DFT results

DFT-r2SCAN predicts that the point defect Vac_O[0] in Sc3GaO (P6_3/mmc) (30-atom simulation cell) has an average DOS within approximately ±0.4 eV of the Fermi level of 0.850 states/eV per atom.

DFT-HSE06 gives PtGeTe (P2_13) a calculated energy band gap of 0.5 eV.

DFT-PBEsol predicts that the point defect Zn_Bi in Cs2LaBiSe4 (P2/m) (1/4 substitution) (remark: doubtful) has a total spin magnetic moment of the cell of 0.096 Bohr magnetons and a largest on-site spin moment of 0.022 Bohr magnetons.

DFT-HSE06 predicts that zinc-blende BeS (F-43m) has a calculated largest energy gap near the Fermi level of 4.062 eV and a calculated energy gap between occupied and unoccupied states of 4.062 eV. In the lab, it shows a band gap of 5.5 eV.

DFT-PBEsol predicts that Zr2NiCu3Si4 (P-4m2) has an average DOS within approximately ±0.4 eV of the Fermi level of 0.242 states/eV per atom.

PET-OMAD-S (machine-learned potential) gives the point defect Al_Ga[0] in ordered YGa1.5Al1.5 (R-3m) (pure-element reservoirs, 32-atom supercell) an energy of formation of 0.2 eV.

r²SCAN+D3(BJ)-ATM gives a neutral Ga vacancy (site 2 of 5) in InGa5AlAs7 (R3m) (42-atom cell) (remark: doubtful: the moment doesn't fit the electron count, so bands are partly filled on this k-mesh) a total spin magnetic moment of the cell of 1.424 Bohr magnetons and a largest on-site spin moment of 0.208 Bohr magnetons.

DFT-PBEsol gives PtNiSb4 (P2/m) a Debye temperature from elastic wave velocities of 266.7 K.

HISS gives a (101)-oriented surface of Ti3RhPt2 (P4/mmm) (slab thickness = 10.9 Å) an E_vac − E_F of 4.3 eV.

DFT-r2SCAN predicts that a (10-10)-oriented surface of HfN (P6_3/mmc) (slab thickness = 8.1 Å) has a surface energy per unit area of 2.2 J m⁻².

DFT-PBEsol gives Ni3Cu3Al2 (P3m1) an E_f of 0.0 eV/atom.

DFT-r2SCAN predicts that a sheet of SnZrO3 (R-3) (2 layers) has a calculated energy band gap of 2.7 eV.

DFT-r2SCAN gives a (110)-oriented surface of HgGeSb2 (I-42d) (slab thickness = 11.2 Å) a calculated energy band gap of 0.2 eV.

r²SCAN+rVV10 gives MoWSi6C8 (Amm2) (remark: doubtful: the cells may be in different spin or electronic states, so their differences needn't come from the stated change) an average DOS within approximately ±0.4 eV of the Fermi level of 0.501 states/eV per atom.

HSE12s predicts that GaBi2 (I4/mmm) has an average DOS within approximately ±0.2 eV of the Fermi level of 0.388 states/eV per atom and a mean carrier speed at the Fermi energy of 12.03 10⁵ m/s.

DFT-r2SCAN gives the point defect Co_Fe[0] (next to 2 Co and 6 Fe) in Fe8Co (I4/mmm) (27-atom simulation cell) a mean outward NN displacement Δr around the defect of -0.017 Å and a largest displacement of a host atom of 0.023 Å.

DFT (LDA) predicts that the point defect Sn_W (site 1 of 2) in gamma-WO3 (1/8 substitution) (remark: doubtful: the moment doesn't fit the electron count, so bands are partly filled on this k-mesh) has a total spin magnetic moment of the cell of 1.326 Bohr magnetons and a largest on-site spin moment of 0.104 Bohr magnetons.

DFT-r2SCAN predicts that the point defect Se_O (site 1 of 2) in MgY2HfO6 (R3) (1/24 substitution) (remark: doubtful: two programs disagree under PBEsol) has a substitution energy E_sub of 5.5 eV.

optB88-vdW gives a (100)-oriented surface of HfZr2N (Immm) (slab thickness = 9.9 Å) an E_vac − E_F of 3.1 eV.

PET-OMat-S (machine-learned potential) predicts that HfCoPt2 (I4/mmm) has an E_f of -0.8 eV/atom.

DFT-r2SCAN predicts that a (10-10)-oriented surface of Sc3Ru3Ge2Si (P-62m) (slab thickness = 17.9 Å) has a ⟨d_NN⟩ of 2.559 Å, a vertical distance between the film's topmost and bottommost nuclei of 16.61 Å and a shortest interatomic distance of 2.380 Å.

DFT-HSE06 predicts that AgAlO2 (P6_3/mmc) has a calculated largest energy gap near the Fermi level of 2.895 eV and a calculated energy gap between occupied and unoccupied states of 2.895 eV. When AgAlO2 (orthorhombic β, Pna21) is measured, the band gap is 2.95 eV.

MGGAC predicts that the point defect Cd_Au (10-fold site) in PdAu6 (P4/mmm) (1/24 substitution) has an average DOS within approximately ±0.4 eV of the Fermi level of 0.267 states/eV per atom.

DFT (LDA) gives the (100) surface of Ti3MoIr2 (Cmmm) (8.7 Å film) (remark: doubtful: it includes the strain energy of another functional's geometry) a surface energy per unit area of 3.0 J m⁻².

optB88-vdW predicts that a neutral Mg-on-Ru antisite in MgRu2Ge2 (P4/mbm) (30-atom cell) has an average DOS within approximately ±0.4 eV of the Fermi level of 0.369 states/eV per atom.

DFT-r2SCAN predicts that a neutral Ti-on-Ta antisite (site 1 of 2) in Ta2TiC3 (P-3m1) (48-atom cell, from the pure elements) has an energy of formation of -1.1 eV.

DFT-PBEsol gives Ba2LaFeO6 (Fm-3m) (remark: not the ground state; doubtful) a m_h* (harmonic average over directions) of 1.679 m_0.

DFT-HSE06 predicts that a (100)-oriented surface of ordered Ta0.5Nb2.5W (I4/mmm) (slab thickness = 11.4 Å) has an E_vac − E_F of 4.7 eV.

rev-vdW-DF2 predicts that the point defect Vac_In[0] in IrInO4 (P2/c) (pure-element reservoirs, 24-atom supercell) (remark: doubtful: it includes the strain energy of another functional's geometry) has an energy of formation of 4.4 eV.

DFT-PBEsol gives Y4C2Te (R-3m) an E_f of -0.6 eV/atom.

DFT-HSE06 predicts that the (110) surface of HfTiGe4 (C2/m) (8.9 Å film) has a calculated energy band gap of 0.0 eV.

HSE06+D3(BJ) predicts that the point defect Vac_W[0] (site 2 of 2) in TaW3S8 (Imm2) (pure-element reservoirs, 24-atom supercell) (remark: doubtful: it includes the strain energy of another functional's geometry) has an energy of formation of 6.1 eV.